formula; symmetry; functional; ρ [g/cm³]; cohesive energy [eV/atom]; DOS at the Fermi level [per eV per atom]
GaHf₂SbTe₂; P4̄m2, tetragonal; r2SCAN+rVV10; 9.92; 4.78; 0.117